Computed values

PBEsol predicts that the (001) surface of NiSi [Pmmn] (18.7 Å film) has a vacuum work function of 4.6 eV. Experimentally, NiSi (Pnma) has a work function of 4.82 eV. r2SCAN+D3(BJ)-ATM gives the (10-10) Pt2Al3 surface [P-3m1] (film thickness 3.6 Å) a surface energy per unit area of 2.3 J/m2. HSE06 predicts that ordered Cd0.5Mg0.25Hg0.25S0.5Te0.5 [Cm] has a calculated energy band gap of 0.9 eV. WC gives InGa5As2PSb3 [Cm] an enthalpy of formation of -0.2 eV per atom.